Simulation summary

1. PdN2F2 (space group No. 12): r2SCAN and r2SCAN+rVV10 static relative permittivity 3.3
2. CuGeSiP3 (space group No. 8), hole transport: r2SCAN + spin-orbit coupling (remark: The undoped crystal's own electrons and holes change the coefficient by 10 μV/K or more up to 10²⁰ per cm³ at 300 K, up to 10²⁰ at 600 K and up to 10²⁰ at 900 K, and the second set's often at heavier doping and lower temperature too. Those values, of which some even have their sign reversed, hang on the overlap, and on giving electrons and holes the same relaxation time. r2SCAN can close a real gap. HSE06 gives these bands a gap of 0.37 eV) peak thermoelectric power factor per relaxation time at 300 K 6.9 ×10¹⁰ W/(m K² s), peak thermoelectric power factor per relaxation time at 600 K 13 ×10¹⁰ W/(m K² s), peak thermoelectric power factor per relaxation time at 900 K 17 ×10¹⁰ W/(m K² s)